compound; space group; case; method; remark; result
intermetallic AuAl2; Fm-3m; carbon trapped by the gold vacancy, C next to 6 Al, including the vacancy's formation, C taken from diamond, removed Au referred to the pure element; r2SCAN; not checked against measurements; solution energy (without zero-point energy) 3.58 eV
an extra Mg atom in silicon-rich hydrogenated amorphous silicon nitride (SiN:H) with 13% H; -; charge 0, mean over cells' lowest sites; r2SCAN; "not checked against measurements; the glass is a bond-switching model"; "solution energy (against bulk Mg) -0.21 eV; solution energy (against a free Mg atom) -1.92 eV"
fluorosilicate glass (SiOF) with 7% F (modelled as Si36F8O68); -; one NH3 molecule, at one cell's lowest site, centred 2.38 Å from the nearest atom of the undisturbed glass, closest contact N to Si 1.99 Å; r2SCAN+rVV10; "not checked against measurements; the glass is a bond-switching model"; "solution energy (from the free gas, negative if bound) -0.67 eV; zero-point correction to the solution energy 0.17 eV"
HfB2; P6/mmm; interstitial Cu; RPBE on r2SCAN geometries; "not checked against measurements; may not be converged with the cell's size; it pushes an atom of B off its site"; solution energy (against bulk Cu) 7.08 eV